First-principles data

According to HSE06 on r2SCAN+rVV10 geometries, a free-standing (001) slab of polar orthorhombic (Pca21) Hf₀.₅Zr₀.₅O₂ with 2 cation layers (polar along c, alternating Hf/Zr cation planes, 26 Å² surface cell with 2 O per face exchanged for 2 F each, faces named after the polarization direction as cut) (remark: not checked against measurements; the film left that phase as it relaxed, and what it became depends on the search; the k-mesh can miss a band edge) has an ionization energy at the positive polar face of 8.70 eV, an IP (P⁻ surface) of 8.70 eV, an E_vac − E_CBM at the positive polar face of 2.73 eV, an electron affinity (negative polarization face) of 2.73 eV and a calculated band-gap energy (counting any surface states) of 5.98 eV.
According to HSE06 on r2SCAN+rVV10 geometries, a free-standing (011) slab of polar orthorhombic (Pca21) ZrO₂ with 4 cation layers (c-axis polarization, per 38 Å² cell: 1 extra F⁻ on the positive side, 1 F in place of O on the negative side) (remark: not checked against measurements; the k-mesh can miss a band edge) has an ionization energy at the positive polar face of 9.05 eV, an IP (P⁻ surface) of 7.13 eV, an E_vac − E_CBM at the positive polar face of 3.87 eV, an electron affinity (negative polarization face) of 1.96 eV and a calculated band-gap energy (counting any surface states) of 5.17 eV.
At the r2SCAN+rVV10 level, an unsupported 8-cation-layer HfO₂ (112) slab cleaved from the tetragonal P42/nmc phase (Miller indices referred to a 3.6 × 3.6 × 5.2 Å cell, 3 HCl adsorbed per 36 Å² surface cell on each side) (remark: the same calculation in HSE06 missed its lab check; it may have no barrier to the lower form; sensitive to the arrangement of H; only metastable; the k-mesh can miss a band edge) shows an average bulk-referenced IP of the two surfaces of 9.11 eV.
According to one-shot HSE06 on r2SCAN+rVV10 orbitals and geometries, a free-standing (101) film of 2 cation layers cut from anatase (I41/amd) TiO2 (bare) (remark: not checked against measurements; the k-mesh can miss a band edge) has an ionization energy averaged over both surfaces of 8.71 eV.
According to one-shot HSE06 on r2SCAN+rVV10 orbitals and geometries, a free-standing rock-salt (Fm-3m) MgO(110) slab with 10 cation layers (2×2 supercell, 2 HF adsorbed on each surface per 50 Å² cell) (remark: not checked against measurements; sensitive to the arrangement of H; the k-mesh can miss a band edge) has an ionization energy averaged over both surfaces of 7.55 eV, an E_vac − E_CBM averaged over both faces of 2.16 eV and a calculated band-gap energy (counting any surface states) of 5.40 eV.